Computed values

| formula | symmetry | system | theory | result |
|---|---|---|---|---|
| Ag1 Fe1 O4 | I-4, No. 82 | +1.6% biaxial strain parallel to (100), zero out-of-plane strain | r2SCAN | average nearest-neighbor distance 1.716 Å; shortest Fe nearest-neighbour distance 1.640 Å; largest Fe–ligand distance in the first coordination shell 1.641 Å |
| F5 K1 Mg2 | Immm, No. 71 | at the lattice parameters of KCd₂F₅ | r2SCAN | average nearest-neighbor distance 2.223 Å; average of the 7 shortest interatomic distances from the Mg site 2.230 Å |
| Ca1 Co1 O8 S2 | C2/m, No. 12 | 120° spin-spiral state | PBEsol | average nearest-neighbor distance 1.595 Å |
| Mg1 S3 Se2 Zn4 | I-4m2, No. 119 | at the lattice parameters of CdZn₄S₃Se₂ | PBEsol | average nearest-neighbor distance 2.389 Å; average of the 4 shortest interatomic distances from the Mg site 2.549 Å |
| Bi2 O8 Pd1 Pt1 | P2/m, No. 10 | at the lattice parameters of NiPtBi₂O₈ | PBEsol | average nearest-neighbor distance 2.006 Å; average of the 6 shortest interatomic distances from the Pd site 2.015 Å |
| ordered AlSe₀.₅S₀.₅ | P2₁/m, No. 11 | at the lattice parameters of Ga₂SeS | r2SCAN+D3(BJ) | average nearest-neighbor distance 2.347 Å; average of the 4 shortest interatomic distances from the Al site 2.423 Å |
| As1 Cu3 Te4 | I-42m, No. 121 | [110]–[001] shear strain: +1.5% | r2SCAN | average nearest-neighbor distance 2.557 Å; shortest As nearest-neighbour distance 2.686 Å; largest As–ligand distance in the first coordination shell 2.708 Å |
| Be2 Cd3 S1 Te4 | Cm, No. 8 | [010]–[100] shear strain: +4.5% | HSE06 | average nearest-neighbor distance 2.475 Å; shortest Cd nearest-neighbour distance 2.564 Å; largest Cd–ligand distance in the first coordination shell 2.864 Å |
| Nb2 Re1 S8 Zr1 | P3m1, No. 156 | [1-100]–[11-20] shear strain: +2.25% | r2SCAN+D3(BJ) | average nearest-neighbor distance 2.467 Å; shortest Zr nearest-neighbour distance 2.515 Å; largest Zr–ligand distance in the first coordination shell 2.539 Å |
| Al6 Ir1 Rh1 W4 | P-3m1, No. 164 | at the lattice parameters of Nb₄IrRhAl₆ | r2SCAN | average nearest-neighbor distance 2.574 Å; average of the 16 shortest interatomic distances from the W site 3.010 Å |
| As3 Sc2 Y1 | I4/mmm, No. 139 | at the lattice parameters of YSc₂Sb₃ | PBEsol | average nearest-neighbor distance 2.867 Å; average of the 6 shortest interatomic distances from the As site 2.961 Å |
| Bi1 O7 Sc3 | Cmcm, No. 63 | at the lattice parameters of Y₃BiO₇ | r2SCAN | average nearest-neighbor distance 2.133 Å; mean first-shell distance ⟨R⟩ for the Sc site 2.375 Å |
| Au1 Li3 Zn1 | C2/c, No. 15 | at the lattice parameters of Pd₃AuZn | r2SCAN | average nearest-neighbor distance 2.714 Å; average of the 12 shortest interatomic distances from the Li site 2.785 Å |
| O4 Sr1 Ti2 | Cmcm, No. 63 | at the lattice parameters of CaTi₂O₄ | r2SCAN | average nearest-neighbor distance 2.041 Å; average of the 6 shortest interatomic distances from the Sr site 2.434 Å |
| Pt1 S3 Se3 Sn2 | P3m1, No. 156 | +1.6% biaxial strain parallel to (0001), zero out-of-plane strain | HSE06+D3 | average nearest-neighbor distance 2.565 Å; shortest Se nearest-neighbour distance 2.493 Å; largest Se–ligand distance in the first coordination shell 2.680 Å |
| Ge1 Mg1 O3 | R3, No. 146 | -3.6% biaxial strain parallel to (0001), zero out-of-plane strain | HSE06 | average nearest-neighbor distance 1.861 Å; shortest O nearest-neighbour distance 1.820 Å; largest O–ligand distance in the first coordination shell 2.092 Å |
| Co3 Mn2 Sn1 | P-3m1, No. 164 | at the lattice parameters of Mn₂Co₃Ge | r2SCAN | average nearest-neighbor distance 2.402 Å; average of the 8 shortest interatomic distances from the Sn site 2.485 Å |
| C1 N2 Nb1 Ti3 | Imm2, No. 44 | at the lattice parameters of Hf₃NbCN₂ | r2SCAN | average nearest-neighbor distance 2.157 Å; mean first-shell distance ⟨R⟩ for the Ti site 2.242 Å |
| ordered Hf₀.₅Zr₀.₅ | P-6m2, No. 187 | +3% biaxial strain parallel to (0001), zero out-of-plane strain | r2SCAN | average nearest-neighbor distance 3.187 Å; shortest Zr nearest-neighbour distance 3.187 Å; largest Zr–ligand distance in the first coordination shell 3.315 Å |
| WC-type NbN | P-6m2 | +4.5% shear strain between [11-20] and [1-100] | r2SCAN | average nearest-neighbor distance 2.211 Å; shortest N nearest-neighbour distance 2.211 Å; largest N–ligand distance in the first coordination shell 2.252 Å |
| AuGa2PSe2 | I-4m2 | on the lattice of AgGa2PSe2 | r2SCAN | average nearest-neighbor distance 2.440 Å; average of the 4 shortest interatomic distances from the Au site 2.617 Å |
| Ge2 Se8 Si1 Sn1 | P-4, No. 81 | +1% biaxial strain parallel to (100), zero out-of-plane strain | HSE06 | average nearest-neighbor distance 2.345 Å; shortest Ge nearest-neighbour distance 2.359 Å; largest Ge–ligand distance in the first coordination shell 2.385 Å |
| Ga8NAs4Sb3 | R3m | on the lattice of In8NAs4Sb3 | r2SCAN | average nearest-neighbor distance 2.555 Å; mean first-shell distance ⟨R⟩ for the Ga site 2.657 Å |
| Co1 Nb1 Se2 | P-4m2, No. 115 | +3.6% biaxial strain parallel to (001), zero out-of-plane strain | rVV10 | average nearest-neighbor distance 2.555 Å; shortest Se nearest-neighbour distance 2.555 Å; largest Se–ligand distance in the first coordination shell 2.555 Å |
| La₂Sn₂O₇ pyrochlore | - | uniaxial strain ∥ [001]: -3%, transverse dimensions constant | r2SCAN | average nearest-neighbor distance 2.126 Å; shortest Sn nearest-neighbour distance 2.057 Å; largest Sn–ligand distance in the first coordination shell 2.073 Å |
| Ag1 La2 Pd2 | Cmmm, No. 65 | -3% biaxial strain parallel to (001), zero out-of-plane strain | r2SCAN | average nearest-neighbor distance 2.815 Å; shortest La nearest-neighbour distance 2.953 Å; largest La–ligand distance in the first coordination shell 3.381 Å |